MgPb2S2Se [I4mm] by DFT (LDA) => hole effective mass (harmonic mean over directions) 0.325 m_e
Laves phase KBi2 by DFT-PBEsol (remark: doubtful: the k-mesh, or the interpolation on it, may be too coarse) => density of states within about 0.2 eV of the Fermi energy 0.298 states/eV per atom
Ca2 Ge1 Se4 [Cmmm], using the Ca2SnSe4 cell parameters by HSEsol => theoretical VBM–CBM gap 0.4 eV
Ag1 C1 Ni2 Ru1 [P4/mmm] by LAK => density of states within about 0.2 eV of the Fermi energy 1.060 states/eV per atom